First-principles data

Compound	Symmetry	Case	Method	Remark	Result
MnGa2Se4	I-4	+1% uniaxial strain along [001], other dimensions held	PBEsol+DMFT	-	largest lasting moment of a d shell in the paramagnet 4.812 μB; largest instantaneous moment of a d shell 4.832 μB
triclinic Fe1 Rh2 S4	P-1	-	PBEsol+DMFT	-	largest lasting moment of a d shell in the paramagnet 0.835 μB; largest instantaneous moment of a d shell 1.754 μB; mass enhancement of the quasiparticles 1.965
hexagonal C1 Ga1 Mn1 V1	P-6m2	-	PBEsol+DMFT	-	largest lasting moment of a d shell in the paramagnet 0.891 μB; largest instantaneous moment of a d shell 2.113 μB; mass enhancement of the quasiparticles 1.852
monoclinic Cu1 F4 Ge1	C2/c	at 9 GPa	PBEsol+DMFT	-	largest lasting moment of a d shell in the paramagnet 0.966 μB; largest instantaneous moment of a d shell 0.986 μB
monoclinic Cr1 Mg2 N3	C2/c	-	PBEsol+DMFT	-	largest lasting moment of a d shell in the paramagnet 1.018 μB; largest instantaneous moment of a d shell 1.923 μB; mass enhancement of the quasiparticles 3.312
rhombohedral Ni3 Se4	R-3m	-	PBEsol+DMFT	-	largest lasting moment of a d shell in the paramagnet 0.068 μB; largest instantaneous moment of a d shell 1.085 μB; mass enhancement of the quasiparticles 1.216
tetragonal Co1 Ge3 La1	I4mm	-	PBEsol+DMFT	-	largest lasting moment of a d shell in the paramagnet 0.102 μB; largest instantaneous moment of a d shell 1.369 μB; mass enhancement of the quasiparticles 1.134
cubic Ba1 Cu3 O4	Pm-3n	-	PBEsol+DMFT	-	largest lasting moment of a d shell in the paramagnet 0.845 μB; largest instantaneous moment of a d shell 0.942 μB
monoclinic Ni5 Pd1	C2/m	-	PBEsol+DMFT	-	largest lasting moment of a d shell in the paramagnet 0.409 μB; largest instantaneous moment of a d shell 1.045 μB; mass enhancement of the quasiparticles 2.450
cubic Co4 Cu1 Ta1	F-43m	+3% biaxial strain in the (001) plane	PBEsol+DMFT	-	largest lasting moment of a d shell in the paramagnet 0.394 μB; largest instantaneous moment of a d shell 1.484 μB; mass enhancement of the quasiparticles 1.668
orthorhombic Fe2 O1 Y1	Imma	-	PBEsol+DMFT	doubtful: the result may have an error that comes from the set-up or the analysis	largest lasting moment of a d shell in the paramagnet 1.223 μB; largest instantaneous moment of a d shell 2.025 μB; mass enhancement of the quasiparticles 2.721
trigonal Cr2 N4 Nb1 W1	P3m1	+0.8% biaxial strain in the (0001) plane	PBEsol+DMFT	-	largest lasting moment of a d shell in the paramagnet 0.574 μB; largest instantaneous moment of a d shell 2.027 μB; mass enhancement of the quasiparticles 1.324
trigonal Hf1 Nb1 S4	P-3m1	-	PBEsol+DMFT	-	largest lasting moment of a d shell in the paramagnet 0.230 μB; largest instantaneous moment of a d shell 1.683 μB; mass enhancement of the quasiparticles 1.165
orthorhombic Al3 Fe5	Cmmm	-	PBEsol+DMFT	-	largest lasting moment of a d shell in the paramagnet 2.067 μB; largest instantaneous moment of a d shell 2.442 μB
hexagonal Al1 N1 Nb2	P6_3/mmc	-	PBEsol+DMFT	-	largest lasting moment of a d shell in the paramagnet 0.000 μB; largest instantaneous moment of a d shell 1.692 μB; mass enhancement of the quasiparticles 1.101
tetragonal Ca3 Cl2 Fe2 O4	I4/mmm	-	PBEsol+DMFT	-	largest lasting moment of a d shell in the paramagnet 3.771 μB; largest instantaneous moment of a d shell 3.813 μB